An O atom (bonded to 3 In at 2.04 to 2.59 Å) in amorphous InGaZnO4 generated with a cooling rate of 3 K/ps (quenched sample no. 1, free of defects) was studied in r²SCAN (remark: such values missed their lab check; a learned potential made the glass), where its ¹⁷O quadrupole coupling C_Q (eQV_zz/h) equals 5.17 MHz and its quadrupolar asymmetry parameter ηQ equals 0.16.